First-principles data

HSEsol run on InGaSe₃ (P6₃/mmc, No. 194) finished: theoretical band gap = 0.00 eV
mBJ run on HfGeN2O (Cc) finished: theoretical band gap = 5.03 eV
AM05 run on MoAgCl₆ (R3̄, No. 148) (remark: doubtful: it includes the strain energy of another functional's geometry) finished: formation energy = -0.89 eV/atom
PET-OMat-S (machine-learned potential) run on K₂CdGeSe₃S (P2, No. 3) finished: bulk modulus = 20 GPa
r2SCAN run on Ta₄SnC₂Te (P6̄m2, No. 187) finished: density of states within about 0.2 eV of the Fermi level = 0.406 states/eV per atom
HSE06 run on YCuSTe (P2₁/c, No. 14), under +2.25% shear between [010] and [100] finished: theoretical smallest direct gap = 1.176 eV, hole mass (harmonic mean over directions) = 0.436 m_e, energy relative to the unstrained cell = 1.219 meV/atom, shear stress = 0.799 GPa
LDA run on α-elemental boron (R3̄m, No. 166), (112̄0) plane strained biaxially by +2.4%, remaining dimensions unchanged finished: hole mass (harmonic mean over directions) = 0.312 m_e; vs expt.: unstrained B (β-rhombohedral, R-3m): hole mass 1.8 m_e
PBEsol run on K₂TaBr₆ (Fm3̄m, No. 225) finished: density of states within about 0.2 eV of the Fermi level = 0.871 states/eV per atom